First-principles data

Task: estimate the r²SCAN result for La12Ir5Pt2 (C2/m).
Answer: number of electrons in occupied 5d states per Pt atom 8.9 and centre of gravity of the occupied Pt 5d states with respect to the Fermi energy -3.75 eV

Q: What does r2SCAN+rVV10 give for AuTeCl7 (P-1)?
A: The number of electrons in occupied 5d states per Au atom is 9.0, the band center ε_5d − E_VBM of occupied Au states is -3.87 eV, the number of electrons in occupied 5s states per Te atom is 1.9, the band center ε_5s − E_VBM of occupied Te states is -11.06 eV, the number of electrons in occupied 5p states per Te atom is 2.7 and the number of electrons in occupied 3p states per Cl atom is 5.3.

Task: estimate the r²SCAN result for VRhIrPt (Pmmm).
Answer: number of electrons in occupied 5d states per Pt atom 8.8 and centre of gravity of the occupied Pt 5d states with respect to the Fermi energy -4.47 eV

Q: What does r2SCAN+rVV10 give for C12H14N4O3 (P-1)?
A: The number of electrons in occupied 2p states per N atom is 3.2 and the band center ε_2p − E_VBM of occupied N states is -4.21 eV.

Q: What does r²SCAN give for Sr4V2O9 (P-3c1)?
A: The number of electrons in occupied 3d states per V atom is 2.8, the band center ε_3d − E_VBM of occupied V states is -3.64 eV, the number of electrons in occupied 2p states per O atom is 5.0 and the band center ε_2p − E_VBM of occupied O states is -2.32 eV.

Q: What does r²SCAN give for Rb6CdF8 (Fm-3m)?
A: The number of electrons in occupied 4p states per Rb atom is 6.0, the band center ε_4p − E_VBM of occupied Rb states is -7.66 eV, the number of electrons in occupied 4d states per Cd atom is 10, the band center ε_4d − E_VBM of occupied Cd states is -4.61 eV, the number of electrons in occupied 2p states per F atom is 5.8 and the band center ε_2p − E_VBM of occupied F states is -0.86 eV.

Q: What does r²SCAN give for SrMg2Pd (Cmcm)?
A: The number of electrons in occupied 4d states per Pd atom is 9.7 and the centre of gravity of the occupied Pd 4d states with respect to the Fermi energy is -3.10 eV.

Q: What does r²SCAN give for Pd5InTe (P4/mmm)?
A: The number of electrons in occupied 4d states per Pd atom is 9.3, the centre of gravity of the occupied Pd 4d states with respect to the Fermi energy is -3.12 eV, the number of electrons in occupied 5s states per In atom is 1.2, the centre of gravity of the occupied In 5s states with respect to the Fermi energy is -6.37 eV, the number of electrons in occupied 5p states per In atom is 1.9 and the centre of gravity of the occupied In 5p states with respect to the Fermi energy is -3.99 eV.